## tetragonal Co2NiTa [P4/mmm]
SOGGA11 results
remark: doubtful: it includes the strain energy of another functional's geometry
formation enthalpy: -0.22 eV per atom

## Ge2SeTe [Cm]
rev-vdW-DF2 results
mean atomic volume: 26.9 Å³/atom

## SbPSe [P4/nmm]
HSE06 results
remark: doubtful: it relaxed to a cell whose proportions differ from the given one's by over 8%
D(E) averaged from about 0.2 eV below to about 0.2 eV above E_F: 0.397 states/eV per atom

## SrBr2 [P63/mmc]
r2SCAN results
calculated VBM–CBM gap: 3.41 eV